BEEF-vdW on rescaled rev-vdW-DF2 geometries predicts that inward diffusion of N at the Si-terminated tetragonal MoSi2(112) surface (1.2 N atoms/nm², from its most stable site on the surface to that up to 2.15 Å deep) (remark: not checked against measurements) has an overall barrier (without zero-point energy) of 2.27 eV.
HSE06-D3(BJ)//r²SCAN+rVV10 gives the etch step (*Si)SiH2(OH) → *Si(OH) + SiH2(g) (SiH2 leaving) on Si(111) terminated with one H per outermost Si atom (1.15 nm² supercell) (remark: r2SCAN+rVV10 missed its lab check on barriers; a structure isn't fully relaxed; the products lie above the transition state; the saddle covers only part of the step) an overall barrier (largest rise from any state to a later one, desorption included) of 3.17 eV.
HSE06-D3(BJ)//r²SCAN+rVV10 with a ωB97M-V cluster correction predicts that the etch step (*Ge)2(*SiH)GeH + CF3(g) → (*Ge)2(*SiH)Ge• + CHF3(g) (CF3• taking H) on Si0.5Ge0.5(100) (2×1) reconstruction with one H on each atom of the dimers (1.22 nm² supercell) (remark: r2SCAN+rVV10 missed its lab check on barriers; no saddle was found; one random arrangement of the alloy; semilocal DFT tends to lower or remove radicals' barriers; the barrier from the intact adsorbed state is unknown) has an overall barrier (largest rise from any state to a later one, desorption included) of 0.16 eV.
BEEF-vdW on rescaled rev-vdW-DF2 geometries predicts that inward migration of atomic hydrogen at the (100) surface of copper (hydrogen at 1.7 atoms per nm², moving from its lowest energy minimum at depths up to 2.15 Å to its lowest at depths of 2.15 to 4.3 Å) has an overall barrier (without zero-point energy) of 0.20 eV.